Q: What does HSE06 hybrid DFT give for interstitial H near the interface of amorphous Al2O3 on bixbyite In2O3(001) (4.9 Å into the amorphous Al2O3 from interface 2, bonded to 1 O at charge +1, bonded to 2 Al at charge -1) (remark: one site in one model; a metastable level; this method missed its lab check; includes rebonding)?
A: The vertical level above valence band of bixbyite In2O3 (charge -1 to 0) is 0.57 eV, the relaxation energy after the vertical transition (charge -1 to 0) is 1.88 eV and the mass-weighted displacement ΔQ between the charge states (0/-1) is 4.2 amu^½ Å.